As₂Te₂S in R-3m by an optimally tuned hybrid with spin-orbit coupling → computed Eg 0.7 eV
Lu₂Sc₃O₇ in C2/m, (001) surface plane by r²SCAN → surface energy γ 1.5 J/m^2
beta-zinc chloride in P2₁/c by r²SCAN+rVV10 → K0 17 GPa; vs lab value: ZnCl2 (distorted CdI2 type): bulk modulus 45 GPa (high-pressure phase)
LaAcO₂S in P3m1 by r²SCAN+rVV10 → mass density 6.88 g/cc, E_coh 6.83 eV/atom
Cs2Ba3Mo3Re2O20 in Cc by r²SCAN → ΔEf -2.5 eV/atom
Na₃B₃C₂₀ in Pm-3n by r²SCAN → rigidity modulus 387 GPa, Young's modulus E 828 GPa
Cu₃Be₈Al in R3m by r²SCAN → net magnetization 0.0 μB/atom
Hf₃Pb₂CN in R3m by r²SCAN → mass density 12.14 g/cc, E_coh 6.19 eV/atom, density of states at the Fermi level 0.238 per eV per atom